Calculated properties

Q: What does r2SCAN molecular dynamics give for a recoiling N atom in Si3N4 (β-Si3N4 structure, on a threefold axis, bonded to 3 Si, 182-atom cell at 0 K, kicked along [-0.81 1 -0.19 -0.42], 18° from pointing at a bonded neighbour, on a line that passes 0.6 Å from the Si atom 1.6 Å ahead, one trajectory after a recoil of 32.6 eV)?
A: The time of maximum E_pot is 55.5 fs, the PKA displacement magnitude Δr at maximum E_pot is 3.26 Å, the closest approach between any two nitrogen atoms in the cell is 1.29 Å, the closest approach between any nitrogen atom and any silicon atom in the cell is 1.11 Å and the closest approach between any two silicon atoms in the cell is 2.37 Å.

Q: What does r2SCAN molecular dynamics give for a recoiling Ge atom in SiGe (space group F-43m) (PKA coordinated by 4 Si, 144-atom supercell, 0 K, recoil direction [0.32 -0.48 1], 26° from the direction to a bonded neighbor, impact parameter 1.1 Å with the Si atom 2.2 Å ahead, single trajectory, PKA energy 17.2 eV)?
A: The time of maximum E_pot is 136.7 fs, the PKA displacement magnitude Δr at maximum E_pot is 3.51 Å, the closest approach between any two germanium atoms in the cell is 2.03 Å, the closest approach between any germanium atom and any silicon atom in the cell is 1.82 Å and the closest approach between any two silicon atoms in the cell is 2.28 Å.

Task: estimate the r2SCAN molecular dynamics result for a recoiling Si atom in silicon (space group Fd-3m) (PKA coordinated by 4 Si, 144-atom supercell, 0 K, recoil direction [0.03 -1 0.37], 43° from the direction to a bonded neighbor, impact parameter 1.2 Å with the Si atom 4.3 Å ahead, single trajectory, PKA energy 15.7 eV).
Answer: time of maximum E_pot 93.6 fs, PKA displacement magnitude Δr at maximum E_pot 2.72 Å and closest approach between any two silicon atoms in the cell 1.83 Å

Task: estimate the r2SCAN molecular dynamics result for a recoiling Al atom in Al2O3 (corundum structure, bonded to 6 O, 190-atom cell at 0 K, kicked along [0.57 0.43 -1 -0.31], 3° from pointing at a bonded neighbour, on a line that passes 0.1 Å from the O atom 1.9 Å ahead, one trajectory after a recoil of 39.1 eV).
Answer: time of maximum E_pot 67.8 fs, PKA displacement magnitude Δr at maximum E_pot 0.76 Å, closest approach between any two aluminum atoms in the cell 2.26 Å, closest approach between any aluminum atom and any oxygen atom in the cell 1.14 Å and closest approach between any two oxygen atoms in the cell 1.29 Å